Calculated properties

With DFT-PBE, we obtain for TaSi in Cmmm a DOS near EF (about ±0.2 eV) of 0.409 states/eV per atom and an average vF of 8.373 10⁵ m/s.
Calculations on LiSbS2 in R-3m with PET-OMAD-S (machine-learned potential) yield a c44 of 18.91 GPa, a Poisson's ratio (Voigt–Reuss–Hill average) of 0.274, a polycrystalline longitudinal sound velocity of 4.241 km/s, a shear sound speed (polycrystalline) of 2.366 km/s and a Debye temperature from elastic wave velocities of 289.9 K.
With WC, we obtain for HfSi3O8 in C2 (+1.6% uniaxial strain along [001]) an electron effective mass m* of 0.77 m_e.
Calculations on Na3Hg in Fm-3m (at 3 GPa) with DFT-PBEsol yield a DOS near EF (about ±0.2 eV) of 0.394 states/eV per atom and an average vF of 8.257 10⁵ m/s.
With SevenNet-l3i5 (machine-learned potential), we obtain for Ag2NiSn in Pmm2 a Hill shear modulus of 18.58 GPa and a VRH Young's modulus of 52.76 GPa.
Calculations on KLaZr2O6 in Amm2 with WC yield an electron effective mass m* of 0.60 m_e.
With rVV10, we obtain for H2MnO2 in C2/m a unit-cell edge length a of 5.781 Å, a b lattice parameter of 3.352 Å, a cell parameter along the c axis of 4.646 Å, a density ρ of 3.282 g/cm³, a mean nearest-neighbour distance of 1.223 Å and a lattice angle β of the conventional cell of 90.21 deg. Experimentally, H2MnO2 (P-3m1) has a density of 3.26 g/cm³ (298 K).
Calculations on CsLaNF in R3m (+3% uniaxial strain along [11-20], other dimensions held) with DFT-PBE yield an elastic strain energy of 5.502 meV/atom and a tension-positive uniaxial stress of 2.652 GPa.